Calculated properties

Task: estimate the r2SCAN+rVV10 result for Na2I3Br6 in C2/c.
Answer: Fermi-level density of states 0.33 per eV per atom

Task: estimate the r2SCAN meta-GGA result for V₃W₃Sn₂ intermetallic in R32, #155.
Answer: Fermi-level DOS projected onto V 3d orbitals (per eV per V atom) 0.74, Fermi-level DOS projected onto W 5d orbitals (per eV per W atom) 0.35, Fermi-level DOS projected onto Sn 5s orbitals (per eV per Sn atom) 0.007 and Fermi-level DOS projected onto Sn 5p orbitals (per eV per Sn atom) 0.045

Q: What does r2SCAN meta-GGA give for SrMgGa intermetallic in P4/nmm, #129?
A: The average Bader volume per Sr atom is 23.4 Å^3, the average Bader volume per Mg atom is 9.2 Å^3 and the average Bader volume per Ga atom is 50.6 Å^3.

Q: What does r2SCAN meta-GGA give for the 99Ru Mössbauer spectrum of neodymium copper ruthenium oxide (NdCu₃Ru₄O₁₂) in Im3̄, #204?
A: The Ru IS vs. Ru metal is -0.36 mm/s, the nuclear quadrupole coupling constant of ruthenium is 0.28 mm/s, the Ru-site Vzz is 3.64 ×10²¹ V/m² and the asymmetry parameter of the electric field gradient at Ru is 0.99.

Task: estimate the r2SCAN meta-GGA result for Sr₂(OH)₂BrCl in P3m1, #156.
Answer: nearest-neighbour bond length d(O–H) 0.97 Å, nearest-neighbour bond length d(Sr–O) 2.49 Å, nearest-neighbour bond length d(H–Cl) 2.83 Å and nearest-neighbour bond length d(H–Br) 2.91 Å

Q: What does r2SCAN meta-GGA give for calcium nickel silicide (Ca₃Ni₂Si₄) in C2/m, #12?
A: The average Bader volume per Ca atom is 14.0 Å^3, the average Bader volume per Ni atom is 18.8 Å^3 and the average Bader volume per Si atom is 22.7 Å^3.

Q: What does r2SCAN meta-GGA give for Ba3In7Ga4 in C2/m?
A: The maximum ρλ over the transport axes is 30.3 ×10⁻¹⁶ Ω m².

Task: estimate the r2SCAN meta-GGA result for Hf₂Ni₃Zn intermetallic in P4mm, #99.
Answer: nearest-neighbour bond length d(Hf–Ni) 2.58 Å and nearest-neighbour bond length d(Ni–Zn) 2.60 Å

Task: estimate the r2SCAN+rVV10 shifted to the HSE06 gap result for Na₃Sr₂EuSb₂As in Amm2, #38.
Answer: static index of refraction (electronic only) 2.66, optical dielectric constant 7.09, real part of the complex refractive index at 589 nm 2.94, long-wavelength birefringence 0.085, birefringence (λ = 589 nm) 0.296 and absorption threshold for vertical transitions at α = 1 μm⁻¹ 1.46 eV

Task: estimate the r2SCAN meta-GGA result for Rh₂IrAl₃ intermetallic in P4/mmm, #123.
Answer: cell volume per atom 13.3 A^3/atom

Task: estimate the r2SCAN meta-GGA result for La₂Au₄GeBi in P3̄m1, #164.
Answer: maximum ρλ over the transport axes 36.9 ×10⁻¹⁶ Ω m²

Q: What does HSE06 hybrid DFT give for lithium manganese chloride (Li₅MnCl₈) in Cmmm, #65?
A: The theoretical Eg is 1.97 eV.